Computed values

wurtzite Al0.75Sc0.25N with Ge on 12.5% of the cation sites and compensating vacancies on 4.17% of the cation sites (stress-free, one quasi-random Al28Sc12Ge6N48 cell, single domain) was studied in PBEsol (remark: not checked against measurements), where its elastic modulus C11 equals 286 GPa, its elastic modulus C12 equals 131 GPa, its elastic modulus C13 equals 105 GPa, its elastic modulus C33 equals 215 GPa and its elastic modulus C44 equals 88 GPa.
the reaction TaBr5* + AlH2* → TaBr4* + AlH2Br* on the Al-terminated Al3Ta(110) surface was studied in harmonic transition-state theory on RPBE//rev-vdW-DF2 (remark: only an estimate, as no saddle converged), where its log10 of the forward rate constant in site⁻¹ s⁻¹ at 200 °C and unit coverages equals 11.7, its log10 of the forward rate constant in site⁻¹ s⁻¹ at 300 °C and unit coverages equals 11.9, its log10 of the forward rate constant in site⁻¹ s⁻¹ at 400 °C and unit coverages equals 11.9 and its log10 of the reverse reaction rate per site in s⁻¹ at unit coverages and 300 °C equals -2.2.
benzotriazole adsorbed on bare monoclinic ZrO2(-111) (molecular adsorption, coverage 0.75 nm⁻²) was studied in ωB97M-V//r2SCAN+rVV10, where its adsorption energy, defined as E(adsorbate/surface) − E(surface) − E(free adsorbate) equals -1.79 eV.
Within transition-state theory on optB88-vdW//r2SCAN+rVV10, GeH4 adsorbed on Cl-terminated Si0.5Ge0.5(100)-(2×1) (one Cl per dimer atom) (1.22 nm² slab cell, gas phase at 10 Pa) (remark: not checked against measurements; one random arrangement of the alloy) is found to have a log10 of the equilibrium fractional coverage of the molecular (non-dissociated) precursor state at 250 °C, ignoring its reactions of -8.1.